Simulation summary

Nb2Mn (space group P-3m1) by GGA-PBEsol -> density of electronic states g(E) within roughly 0.2 eV on either side of the Fermi level 0.749 states/eV per atom
L12 PdCu3 (space group Pm-3m), +0.75% uniaxial strain along [110] by LDA (remark: doubtful: the k-mesh, or the interpolation on it, may be too coarse) -> density of electronic states g(E) within roughly 0.2 eV on either side of the Fermi level 0.390 states/eV per atom, Fermi-surface average of v<sub>F</sub> 6.770 10⁵ m/s